Simulation summary

formula & symmetry & case & method & remark & result \\
\hline
(11$\bar{2}$) TlBa$_2$SbO$_6$ surface & C2/m & - & r²SCAN & may be polar & surface energy 1.09 J m⁻² \\
LiScTe$_2$ & P3m1 & - & r²SCAN & - & calculated electronic band gap 1.11 eV \\
CuNO$_3$ & R$\bar{3}$c & - & r2SCAN+U+rVV10 & - & mean atomic volume 10.0 Å³ per atom \\
PaVO$_5$ & Pnma & - & r²SCAN & - & magnetization M 0.00 μB/atom \\
InGa2AlO6 & Pna21 & - & r²SCAN & - & B$_0$ 186 GPa \\
LaBiMgGeO$_6$ & R3 & - & r2SCAN+U & with spin-orbit coupling & E$_{hull}$ (compound itself excluded from the hull) 45 meV per atom \\
GaCr2O5 & Cmcm & (110) surface & RPBE & - & H adsorption energy (RPBE) -0.68 eV \\
Cs$_{16}$Li$_{16}$Co$_7$BO$_{32}$ & P1 & - & r2SCAN+U & - & ρ 4.44 g/cc; E$_{hull}$ (compound itself excluded from the hull) 28 meV per atom \\
LaNi2Al3 & Cmcm & - & r²SCAN & - & formation energy per atom -0.65 eV/atom \\
Ag$_2$BeSnSe$_4$ & I$\bar{4}$ & - & r2SCAN+rVV10 & - & formation energy per atom -0.43 eV/atom \\
CaPbCdF$_6$ & P3m1 & - & an optimally tuned hybrid (PBE-based) & - & tuned short-range exact-exchange mixing parameter 37.3 %; mean-square spread of the Wannier orbital chosen for optimal tuning 1.46 Å² \\
RbMgSb & P4/nmm & - & r²SCAN & - & ρ 3.75 g/cc; E$_{hull}$ (compound itself excluded from the hull) -114 meV per atom; cohesive energy per atom 2.41 eV/atom \\